First-principles data

Calculations on an O atom (bonded to 1 In, 1 Ga and 1 Zn; to 2 In, 1 Ga and 1 Zn without the defect; 3.40 Å from the defect) at interstitial H (charge -1; as H on metal; nearest metals In at 1.9 Å, In at 1.9 Å, Zn at 2.9 Å, Ga at 3.1 Å and Zn at 3.7 Å) in amorphous phase of InGaZnO4 (270 K/ps quench) with r2SCAN (remark: such values missed their lab check; a learned potential made the glass; usually not the lowest form at this charge) yield a ¹⁷O quadrupolar coupling constant C_Q of 2.63 MHz and an asymmetry parameter of the nuclear quadrupole interaction of 0.24.

Calculations on an O atom (bonded to 2 In and 1 Ga; 1.84 Å from the defect) at an O vacancy holding two H (charge +2; as one H on metal and a hydroxyl; the missing O was bonded to 3 In and 1 Ga; nearest metals In at 2.2 Å, In at 2.2 Å, In at 2.3 Å, Ga at 2.4 Å and In at 3.1 Å) in amorphous InGaZnO_x (In/Ga/Zn molar ratio 4/1/1) with LAK on r2SCAN geometries (remark: such values missed their lab check; a learned potential made the glass) yield a ¹⁷O quadrupolar coupling constant C_Q of 3.60 MHz.